| crystal | symmetry | system | theory | remark | result |
|---|---|---|---|---|---|
| thortveitite-type Mn2As2O7 | - | - | DFT-LDA | not the ground state; doubtful: the gap is so narrow that the bands may be crossed or inverted | calculated band gap 0.1 eV |
| ordered Sc3Hf0.5Zr0.5 | Pmm2 | - | hybrid DFT (HSE06) | - | average DOS within approximately ±0.4 eV of the Fermi level 1.147 states/eV per atom; ΔE_mix vs. Pmmn Sc3Zr and Pmmn Sc3Hf 0.429 meV/atom |
| strontium copper arsenide SrCuAs | P63/mmc | (11-20) facet, 4.2 Å thick film | DFT (r2SCAN) | - | calculated smallest direct gap 1.117 eV |
| strontium tin hafnium oxide SrSnHf2O6 | R3 | neutral O vacancy (next to 2 Hf and 1 Sn), 30-atom simulation cell | sX-LDA | - | calculated HOMO-LUMO gap 1.316 eV |
| ZnSiO3 | R3m | - | DFT (PBEsol) | - | calculated band gap 2.0 eV |
| rubidium potassium iron oxide Rb4K2Fe2O5 | Cm | - | hybrid DFT (HSE06) | - | calculated widest DOS gap near the Fermi level EF 2.576 eV; calculated HOMO-LUMO gap 2.576 eV; largest on-site spin moment 3.399 μ_B |
| intermetallic La2Pd2ZnSn | Pmc21 | - | PET-MAD-S 1.6 (machine-learned potential) | - | V/N 23 Å^3/atom |
| Na2Fe2OSe2 | I4/mmm | neutral Fe self-interstitial, 35-atom simulation cell | hybrid DFT (HSE06) | - | cell spin magnetic moment 42 μ_B; largest on-site spin moment 3.526 μ_B |
| intermetallic Mg5Pt6Al | Immm | - | HSE12 | - | average DOS within approximately ±0.4 eV of the Fermi level 0.176 states/eV per atom |
| zirconium tin platinum sulfide ZrSnPtS6 | Cm | 2D sheet, 1 monolayer | r2SCAN+rVV10 | - | VBM depth below vacuum 6.7 eV |
| Sn4Bi2P | R-3m | (10-11) surface, 3.7 Å film | TM | doubtful: it includes the strain energy of another functional's geometry | surface energy σ 0.6 J/m^2 |
| stannite Cu2ZnGeSe4 | - | Ta incorporated on the Cu sublattice, on 1 of 8 sublattice sites | PET-MAD-S 1.6 (machine-learned potential) | - | substitution energy 1.9 eV |
| calcium iron nickel silicide CaFeNiSi2 | I-4m2 | neutral Si on the Fe site, 45-atom simulation cell | DFT (r2SCAN) | - | average DOS within approximately ±0.4 eV of the Fermi level 0.491 states/eV per atom |
| Ca2AgIn5 | I4/mmm | neutral In vacancy (next to 4 Ca and 8 In), 32-atom cell | hybrid DFT (HSE06) | - | average DOS within approximately ±0.4 eV of the Fermi level 0.421 states/eV per atom |
| tetragonal SrWO4 | - | Hf incorporated on the W sublattice, dopant: Hf, 25% | DFT (r2SCAN) | - | cell spin magnetic moment 2 μ_B |
| Pt5S4Se5Te | P3m1 | In substituting for Pt (site 3 of 5), 1 in 15 | rVV10 | - | substitution energy 0.1 eV |